Task: estimate the r²SCAN result for LaCo₂Ga₅ in No. 71.
Answer: lattice constant a 4.007 Å, lattice constant b 6.832 Å, lattice constant c 9.820 Å, density 7.479 g/cm³, mean distance to the nearest neighbour 2.436 Å and mean distance from Co to its 7 nearest neighbours 2.417 Å

Q: What does GGA-PBEsol give for a (101̄0) slab of YRhIn in No. 189 (d_slab = 6.4 Å)?
A: The calculated band gap is 0.00 eV.

Q: What does MACE-MPA-0+D3(BJ) (machine-learned potential) give for a two-dimensional (2D) nanosheet of MoSSe in No. 160 (1 monolayer)?
A: The cleavage energy is 0.49 J/m².

Q: What does r²SCAN give for Mn₃Ir₃Co₃Pb₂Si in No. 44?
A: The energy of mixing from MnIrCoPb and MnIrCoSi in the F-43m structure is 6.395 meV/atom, the Poisson's ratio (Hill average) is 0.346, the longitudinal speed of sound in a polycrystal is 4.378 km/s, the transverse speed of sound in a polycrystal is 2.123 km/s and the elastic Debye temperature is 291.7 K.